Computed values

Compound & Symmetry & System & Method & Remark & Result \\
\hline
an extra Sb atom in amorphous Ta2N & - & relaxed from the largest voids, mean over sites & r²SCAN & a learned potential made the glass & QB(Sb) at the TS of the lowest-Ea hop -0.98 e; volume enclosed by the zero-flux surfaces around Sb at the lowest-barrier hop's saddle point 24.1 Å³; local magnetic moment of Sb at the transition state of the lowest-barrier jump 0.0 μB; nearest-neighbor distance of Sb at the saddle point of the lowest-barrier hop 2.60 Å \\
single Sb atom on suspended h-BN monolayer with a tetravacancy centred on one N whose 6 edge atoms are each terminated by one H & - & as adsorbed & r2SCAN+rVV10 & - & atoms-in-molecules (AIM) charge on Sb 0.04 e; Hirshfeld spin moment of Sb 2.78 μB; total spin moment of the cell 3 μB; minimum Sb–H separation 3.26 Å; minimum Sb–B separation 3.67 Å \\
GaAs & F-43m & Sb on Ga's site at the coherent twin boundary on (111), a rotation twin, charge 0 & r2SCAN (VASP) & - & QTAIM charge of Sb in the site adjacent to the fault plane 0.6 e; d_min(Sb–As) at the site closest to the fault plane 2.736 Å; Sb off-site displacement (site nearest the fault plane) 0.05 Å; QTAIM charge of Sb at a site remote from the fault 0.6 e; minimum Sb–As distance far from the fault plane 2.738 Å; off-site shift Δr(Sb) at a site remote from the fault 0.03 Å \\
SiC & P63mc & Sb on Si's site at the triple Shockley stacking fault (5,3) on (0001), 4H polytype, Zhdanov numbers counted towards the Si face, charge +1 & r2SCAN (VASP) & - & QTAIM charge of Sb in the site adjacent to the fault plane 1.7 e; d_min(Sb–C) at the site closest to the fault plane 2.060 Å; Sb off-site displacement (site nearest the fault plane) 0.00 Å; QTAIM charge of Sb at a site remote from the fault 1.7 e; minimum Sb–C distance far from the fault plane 2.062 Å; off-site shift Δr(Sb) at a site remote from the fault 0.00 Å \\